| crystal | symmetry | case | functional | frequency at which the normalised accumulated lattice thermal conductivity reaches 50% [cm-1] | frequency at which the normalised accumulated lattice thermal conductivity reaches 90% [cm-1] |
|---|---|---|---|---|---|
| K2PtBr4 | P4/mmm | at 300 K | r²SCAN+rVV10 | 27 | 86 |